DFT results

According to r2SCAN+rVV10, C in P63/mmc, No. 194 (graphite-like structure, under pure shear stress on (0001) along [1-100]) (remark: past the peak, where the crystal may have given way) has a d(C–C) (most elongated C–C bond, shear strain γ = 7%) of 1.417 angstrom.